{"compound": "FeS6F2", "space_group": "P-1", "system": "(001) surface, ending in S over S and S, from the bulk band edges", "method": "r2SCAN+rVV10", "ionization potential [eV]": 5.01}
{"compound": "Gd2Ti2O7", "space_group": "Cmc21", "system": "(110) surface, ending in O over Ti, from the bulk band edges", "method": "r2SCAN", "ionization potential [eV]": 6.59}